According to DFT-r2SCAN, MnRhAu2 (P4/mmm) has a spectral reflectance R(λ) at 450 nm of 58 %, a spectral reflectance R(λ) at 550 nm of 62 %, a spectral reflectance R(λ) at 633 nm of 59 % and a spectral reflectance R(λ) at 650 nm of 59 %.
According to DFT-r2SCAN, TiMn3Co4 (Im-3m) has a spectral reflectance R(λ) at 450 nm of 55 %, a spectral reflectance R(λ) at 550 nm of 52 %, a spectral reflectance R(λ) at 633 nm of 46 % and a spectral reflectance R(λ) at 650 nm of 46 %.
At the DFT-r2SCAN level, La5Ru3Ga2 (I213) shows a spectral reflectance R(λ) at 450 nm of 55 %, a spectral reflectance R(λ) at 550 nm of 57 %, a spectral reflectance R(λ) at 633 nm of 55 % and a spectral reflectance R(λ) at 650 nm of 55 %.
At the DFT-r2SCAN level, Ni12Cu2Si7 (P-6) shows a spectral reflectance R(λ) at 450 nm of 45 %, a spectral reflectance R(λ) at 550 nm of 52 %, a spectral reflectance R(λ) at 633 nm of 55 % and a spectral reflectance R(λ) at 650 nm of 56 %.